First-principles data

[DFT (r2SCAN)] MnO(OH) (manganese(III) oxide hydroxide) (space group Cm): calculated bandgap energy = 1.3 eV
[rev-vdW-DF2] LiBiTe2 (space group P3m1): calculated bandgap energy = 1.2 eV
[HSEsol] KCu2P (space group P4/nmm): calculated bandgap energy = 0.9 eV
[DFT (r2SCAN)] KCuTe (space group P63/mmc): calculated bandgap energy = 1.1 eV
[r²SCANh] antifluorite dipotassium telluride: calculated bandgap energy = 3.1 eV
[hybrid DFT (HSE06)] RbCuAu2Te2 (space group Cmme): calculated bandgap energy = 1.1 eV
[hybrid DFT (HSE06)] ZnIr2Se4 (space group Fd-3m): calculated bandgap energy = 1.6 eV
[hybrid DFT (HSE06)] K2CuTaS4 (space group Fddd): calculated bandgap energy = 2.9 eV
[hybrid DFT (HSE06)] Ba4InNbO8 (space group I41/amd): calculated bandgap energy = 4.8 eV
[DD-r²SCANH with spin-orbit coupling] HgAu2O4 (space group I41/a): calculated bandgap energy = 2.1 eV
[r²SCAN+U] Mn2AsO6 (space group P1): calculated bandgap energy = 1.1 eV
[hybrid DFT (HSE06)] Ac2Te2ClF (space group P4/nmm): calculated bandgap energy = 1.6 eV